First-principles data

[r2SCAN meta-GGA] Zr₆CN (P3̄1c, No. 163), dilute Nb impurity: heat of solution of Nb = 0.34 eV, heat of solution of Nb at saturation = 0.34 eV, change of volume by one atom of Nb = -4.6 Å³
[r2SCAN meta-GGA] Zr5Si4 (P41212), dilute Nb solute: heat of solution of Nb = -0.77 eV, heat of solution of Nb at saturation = -0.13 eV, change of volume by one atom of Nb = -5.8 Å³
[r2SCAN meta-GGA] ScHf₂N₂ (Immm, No. 71), dilute Nb impurity: heat of solution of Nb = 0.28 eV, heat of solution of Nb at saturation = 0.28 eV, change of volume by one atom of Nb = -3.1 Å³
[r2SCAN meta-GGA] ScZr₃N (Pm3̄m, No. 221), dilute Nb impurity: heat of solution of Nb = -0.14 eV, heat of solution of Nb at saturation = -0.14 eV, change of volume by one atom of Nb = -4.2 Å³
[r2SCAN meta-GGA] AlB2-type ZrB₂ (P6/mmm, No. 191), dilute Nb impurity: heat of solution of Nb = -2.30 eV, heat of solution of Nb at saturation = -0.01 eV, change of volume by one atom of Nb = -3.5 Å³
[r2SCAN meta-GGA] Ti₃B₄ (Immm, No. 71), dilute Nb impurity: heat of solution of Nb = -0.21 eV, heat of solution of Nb at saturation = -0.03 eV, change of volume by one atom of Nb = 1.8 Å³